Calculated properties

Zr2SiO6 (P2_1/c, monoclinic) by DFT-r2SCAN -> E_form -3.4 eV atom⁻¹
Ta3Mn3C (Fd-3m) by DFT-PBEsol -> E_form -0.4 eV atom⁻¹
K3SnOF5 (P2_1, monoclinic) by DFT-r2SCAN -> electronic dielectric permittivity ε_el (r2SCAN meta-GGA) 2.12
W3O8 (tungsten oxide) (P-1, triclinic) by r2SCAN+U -> volumetric mass density 6.60 g/cm³, signed distance to the hull of all other phases (positive above) 77 meV/atom